Within DFT-r2SCAN, Hf3Pd12Zn [P4/mmm] is found to have an elastic shear modulus of 79.2 GPa, a Young's modulus of elasticity of 208 GPa, a Poisson ratio of 0.31, a crystallographic density Dx of 12.6 g/cc, a bulk modulus of elasticity of 184 GPa and a universal anisotropic index of 0.50.

Within DFT-r2SCAN, Hf₅In [#65] is found to have a DOS(EF) (with SOC) of 1.12 per eV per atom.